First-principles data

When the Al₃V₂(001) surface [P4₁32] (film 8.3 angstroms in thickness) is calculated with r²SCAN+D3(BJ)-ATM, the electronic density of states near the Fermi level (within about 0.2 eV) is 0.816 states/eV per atom.
When the Pd₂Ta(100) surface [Immm] (film 5.7 angstroms in thickness) is calculated with DFT-HSE06, the electronic density of states near the Fermi level (within about 0.2 eV) is 0.784 states/eV per atom.
We ran DFT (LDA) on the Ni₆YGe₆(10-11) surface [P6/mmm] (film 11.5 angstroms in thickness) and found that its electronic density of states near the Fermi level (within about 0.2 eV) is 0.669 states/eV per atom.
We ran DFT-HSE06 on the (010) surface of Sr2PdAuIn4 [Amm2] (6.8 Å film) and found that its electronic density of states near the Fermi level (within about 0.2 eV) is 0.449 states/eV per atom.
When the (110) surface of MgHfNiZn [F-43m] (4.4 Å film) is calculated with vdW-DF-cx (remark: doubtful), the electronic density of states near the Fermi level (within about 0.2 eV) is 0.796 states/eV per atom.
We ran DFT-PBEsol on the RhIr₃(111) surface [Pm-3m] (film 13.2 angstroms in thickness) (remark: doubtful) and found that its electronic density of states near the Fermi level (within about 0.2 eV) is 1.126 states/eV per atom.
We ran HSE12s on the Nb₁₀Ge₇(10-10) surface [P-31m] (film 13.4 angstroms in thickness) and found that its electronic density of states near the Fermi level (within about 0.2 eV) is 0.500 states/eV per atom.
When the Al₂CuNi(110) surface [Fm-3m] (film 8.2 angstroms in thickness) is calculated with DFT (LDA) (remark: doubtful), the electronic density of states near the Fermi level (within about 0.2 eV) is 0.364 states/eV per atom.
We ran DFT-PBEsol on the CuPd₂Fe(100) surface [I4/mmm] (film 3.9 angstroms in thickness) and found that its electronic density of states near the Fermi level (within about 0.2 eV) is 1.009 states/eV per atom, its spin polarization P close to the Fermi level is -66.91 % and its max. atomic spin moment ms is 3.259 μB.
We ran DFT-r2SCAN on a (001) film of Ti5Ru6As (about 13 Å thick (on the ordered crystal's own axes), with V for the outermost Ti) and found that its electronic density of states near the Fermi level (within about 0.2 eV) is 0.620 states/eV per atom, its spin polarization P close to the Fermi level is 15.33 % and its max. atomic spin moment ms is 1.597 μB.
We ran DFT-PBEsol on the (101) surface of Ti2Ru3Ga [P4/mmm] (11.5 Å film) and found that its electronic density of states near the Fermi level (within about 0.2 eV) is 0.516 states/eV per atom.
We ran r²SCAN+SOC on the IrTiGe(001) surface [Pnma] (film 14.7 angstroms in thickness) and found that its electronic density of states near the Fermi level (within about 0.2 eV) is 0.645 states/eV per atom.
When MoTa₃ [I4/mmm] is calculated with DFT-HSE06, the electronic density of states near the Fermi level (within about 0.2 eV) is 0.845 states/eV per atom.
When the (110) surface of Ba3Ga2 [C2/c] (6.1 Å film) is calculated with DFT-HSE06, the electronic density of states near the Fermi level (within about 0.2 eV) is 0.759 states/eV per atom.
We ran HSE03 on the ScYSb(100) surface [P4/nmm] (film 6.4 angstroms in thickness) and found that its electronic density of states near the Fermi level (within about 0.2 eV) is 1.041 states/eV per atom.
When LaAuCuGa2 [P4/nmm] is calculated with DFT (LDA), the electronic density of states near the Fermi level (within about 0.2 eV) is 0.606 states/eV per atom.